At the PET-OMat-S (machine-learned potential) level, SnGe2Si5 (P3m1) shows an energy of formation of 0.1 eV per atom. At the DFT-LDA level, TlAuBa2O4 (P4/mmm, tetragonal) (remark: doubtful: it includes the strain energy of another functional's geometry) shows an energy of formation of -1.7 eV per atom. At the PET-OMat-S (machine-learned potential) level, Ni2AuSn (I4/mmm) shows an energy of formation of -0.1 eV per atom. At the DFT-LDA level, AuPdTi2La (I4mm, tetragonal) shows an energy of formation of -0.4 eV per atom.